Relaxed structures from a DFT study of an O vacancy near the interface of Al2O3 on In0.5Ga0.5As(110)

They can include metastable forms and reference structures, such as a clean host or a free molecule. Learned potentials proposed many of the starting structures, and made any amorphous part.

A reaction's end (Al60As54Ga30H4In24O89), relaxed in HSE06:
261
Lattice="11.849 0 0 0 12.4576 0 0.4713 -0.3127 30.4117" pbc="T T T"
As 1.666 4.139 0.154
As 1.644 8.236 0.196
As 7.37 8.263 0.199
As 1.648 12.446 0.31
As 7.817 4.134 0.429
Ga 3.116 6.199 0.497
Ga 9.081 1.904 0.653
Ga 8.906 6.451 0.667
Ga 8.962 10.021 0.737
Ga 2.745 10.305 0.836
As 7.759 12.276 0.835
Ga 2.779 2.107 0.876
H 8.585 12.287 2.109
In 0.249 4.134 2.367
In 0.298 8.22 2.448
In 6.138 4.168 2.511
In 6.083 8.217 2.489
In 0.194 12.367 2.5
As 10.512 2.036 2.629
As 4.484 2.12 2.634
As 4.464 6.17 2.591
As 10.461 6.2 2.559
As 10.48 10.247 2.649
As 4.433 10.264 2.617
In 5.869 12.402 2.713
As 1.717 4.122 4.587
As 7.689 4.11 4.626
Ga 9.066 6.189 4.643
As 1.763 8.222 4.629
As 7.661 8.246 4.6
As 1.752 12.402 4.631
Ga 9.033 2.023 4.657
Ga 3.092 2.057 4.708
Ga 3.154 6.158 4.672
Ga 3.098 10.311 4.704
Ga 9.027 10.318 4.672
As 7.631 12.405 4.681
In 0.156 -0.046 6.707
As 10.403 2.02 6.727
In 0.147 4.1 6.686
In 6.097 4.099 6.724
As 4.496 6.166 6.74
As 10.405 6.175 6.728
In 6.092 8.241 6.707
In 0.145 8.251 6.687
As 4.502 10.324 6.733
As 10.405 10.336 6.728
In 6.081 -0.042 6.794
As 4.481 2.034 6.766
As 1.742 -0.048 8.792
Ga 3.103 2.037 8.838
Ga 9.054 2.029 8.821
As 1.726 4.104 8.789
As 7.682 4.097 8.814
Ga 3.1 6.179 8.784
Ga 9.051 6.176 8.817
As 1.732 8.258 8.773
As 7.689 8.252 8.79
Ga 3.111 10.33 8.778
Ga 9.048 10.338 8.808
As 7.681 -0.042 8.859
As 4.497 6.172 10.823
As 4.518 10.33 10.805
In 6.075 -0.028 10.937
In 12.008 -0.045 10.882
As 4.473 2.031 10.919
As 10.405 2.033 10.907
In 0.169 4.094 10.904
In 6.084 4.096 10.896
As 10.42 6.173 10.899
In 6.089 8.242 10.864
In 12.004 8.267 10.87
As 10.394 10.34 10.884
As 1.79 -0.078 12.939
Ga 3.154 6.186 12.884
As 1.795 8.267 12.909
Ga 3.2 10.333 12.877
Ga 8.947 10.359 12.912
As 7.619 -0.004 13.046
Ga 3.153 2.008 13.036
Ga 9.01 2.042 12.979
As 1.805 4.101 12.965
As 7.631 4.121 13.015
Ga 9.034 6.177 12.969
As 7.648 8.235 12.967
In 11.873 -0.108 14.864
In 11.987 8.343 14.934
As 10.301 10.296 14.941
As 4.63 10.403 14.888
As 10.484 2.058 14.979
In 12.066 4.111 15.034
As 4.416 6.199 15.002
As 10.472 6.187 15.008
In 6.015 4.102 15.117
In 6.071 8.237 15.073
As 4.496 1.998 15.177
In 6.293 -0.008 15.357
Ga 2.616 6.47 16.692
Ga 3.068 10.351 16.744
As 1.633 -0.071 16.907
Ga 2.818 2.051 17.025
As 7.921 3.859 16.971
Ga 9.04 6.035 17.016
As 7.664 8.104 17.197
As 1.409 8.533 17.154
Ga 9.16 10.289 17.153
Ga 9.594 1.81 17.294
As 1.498 4.274 17.325
As 7.883 -0.007 17.485
H 4.035 10.509 17.999
H 7.148 4.003 18.267
O 3.579 6.627 18.33
O 10.805 2.822 18.465
O 3.378 1.446 18.907
O 9.96 5.545 18.872
O 10.478 0.48 19.04
O 4.953 4.052 19.14
Al 11.326 4.435 19.106
Al 10.92 11.309 19.102
Al 2.07 0.13 19.275
Al 3.761 5.268 19.401
Al 3.834 7.829 19.581
Al 7.006 8.42 19.615
O 5.13 9.008 19.566
Al 9.694 9.101 19.69
O 8.001 9.86 19.666
O 0.73 11.141 19.671
O 8.738 7.661 19.928
Al 11.158 1.809 19.964
Al 3.997 2.674 20.001
O 6.223 11.562 20.053
O 2.749 4.07 20.238
O 3.143 11.257 20.23
O 1.089 1.336 20.282
Al 8.973 6.018 20.261
O 2.266 8.343 20.339
Al 4.809 10.604 20.298
O 5.91 2.292 20.415
Al 6.212 4.008 20.395
O 0.686 5.688 20.403
O 7.318 5.376 20.535
O 4.484 6.481 20.528
Al 1.827 10.082 20.486
O 11.271 8.541 20.608
O 10.934 3.597 20.746
O 10.027 10.713 20.704
Al 8.048 11.193 20.735
Al 6.282 0.667 20.753
Al 0.757 7.381 20.88
O 8.01 0.51 21.108
O 6.648 7.934 21.383
Al 1.626 4.599 21.494
Al 5.902 6.306 21.605
O 10.639 1.19 21.686
O 3.524 2.139 21.684
Al 1.837 1.772 21.802
O 5.415 4.489 21.915
O 9.802 5.91 21.876
Al 11.15 9.94 21.927
O 5.211 0.407 22.072
O 1.154 9.954 22.118
O 4.941 10.183 22.08
Al 8.982 1.392 22.225
Al 10.189 4.179 22.245
O 7.722 10.473 22.37
O 1.115 3.185 22.527
Al 6.413 9.251 22.527
O 8.72 3.124 22.606
O 2.586 5.427 22.715
O 0.538 7.069 22.69
Al 11.439 0.411 23.049
O 1.387 0.49 22.966
Al 4.797 1.962 22.999
Al 10.602 7.137 22.994
O 10.4 8.867 23.14
O 5.166 6.574 23.174
Al 4.729 11.596 23.223
Al 4.284 5.016 23.33
O 10.999 11.228 23.251
O 8.913 0.421 23.705
O 11.107 4.372 23.724
Al 1.935 9.661 23.682
O 2.858 8.175 23.806
O 6.422 1.952 23.889
Al 1.932 6.615 23.904
Al 7.928 11.369 23.925
O 4.251 3.408 24.047
Al 7.572 3.281 24.109
O 3.179 10.886 24.116
O 4.064 0.722 24.156
O 6.099 8.725 24.159
O 6.23 11.673 24.173
Al 0.441 2.978 24.301
O 11.154 1.541 24.366
Al 4.491 7.641 24.388
Al 2.321 0.558 24.486
O 10.106 6.709 24.617
Al 10.692 10.027 24.56
O 6.921 4.74 24.652
O 3.556 6.023 24.899
O 0.67 9.683 24.88
O 8.841 10.258 24.926
O 2.038 2.227 24.963
Al 9.475 1.261 25.222
Al 5.973 0.645 25.267
O 8.795 2.899 25.346
Al 11.212 5.328 25.258
O 0.877 6.393 25.379
Al 3.671 2.779 25.578
O 7.695 0.452 25.95
O 12.07 3.833 25.854
Al 6.526 8.496 25.875
O 2.03 -0.213 26.033
Al 3.301 11.018 25.954
O 7.502 7.003 26.058
Al 9.25 7.025 26.146
O 4.793 8.165 26.103
O 4.993 1.791 26.332
Al 6.83 5.298 26.279
O 10.75 10.311 26.335
O 4.908 11.463 26.287
Al 3.754 5.607 26.627
O 2.971 3.982 26.733
O 10.171 5.639 26.748
Al 0.629 9.944 26.741
O 2.496 9.701 26.798
Al 8.964 10.091 26.756
O 10.062 1.399 26.87
O 7.115 9.809 26.891
Al 8.958 3.034 27.147
O 5.346 5.434 27.051
Al 1.157 6.814 27.128
Al 1.301 3.661 27.248
O 9.431 8.367 27.267
O 2.874 6.959 27.42
O 7.702 4.289 27.479
Al 3.713 8.56 27.494
O 12.128 8.274 27.564
Al 7.903 0.326 27.712
Al 5.739 10.723 27.663
Al 1.739 0.308 27.814
O 0.924 1.967 27.813
O 0.72 5.266 27.936
O 0.475 11.449 27.942
O 9.058 11.451 27.959
Al 4.943 1.196 28.075
O 3.374 0.541 28.232
Al 11.064 1.843 28.226
O 6.265 -0.14 28.28
O 8.025 1.972 28.267
O 10.383 3.495 28.296
Al 10.834 5.199 28.333
O 4.721 9.572 28.449
Al 10.644 8.248 28.603
Al 10.703 11.471 28.772
Al 6.939 3.298 28.856
O 5.42 2.547 29.024
O 10.497 6.598 29.331
O 10.684 0.697 29.487
O 10.571 9.804 29.476
H 4.664 5.893 29.759
